Computed values

At the DFT-r2SCAN level, a random substitutional alloy of Ta$_{0.75}$V$_{0.25}$ (Im$\bar{3}$m) shows an average Ta–Ta nearest-neighbor distance of 2.83 angstrom, a ⟨d$_{NN}$(Ta–V)⟩ of 2.78 angstrom and an average V–V nearest-neighbor distance of 2.69 angstrom.

At the DD-RSH-CAM level, Br on S's site in CsDyS4 (P4/nbm) (remark: 4f levels left out) shows an ε(0/1+) − E$_v$ of 0.96 eV, an E$_c$ − ε(0/1+) of 1.57 eV, an ε(1-/0) − E$_v$ of 1.03 eV and an E$_c$ − ε(1-/0) of 1.50 eV.

According to DFT-r2SCAN, the (0001) surface of Ca3Mg2Cu2As4 (P-3m1) (ending in Mg over As) has an isotropic part of the surface stress tensor (positive for tension) of 0.7 N/m.

At the r2SCAN+rVV10 with HSE06 band edges level, Al on As's site in As2Se3 (P-1) (site 2i at 0.39 0.69 0.67, in the growth that favours it most) (remark: further charges may be stable) shows a formation energy at the VBM for charge state 0 of 1.41 eV, a formation energy at the VBM for charge state -1 of 2.46 eV and a formation energy at the VBM for charge state -2 of 3.96 eV.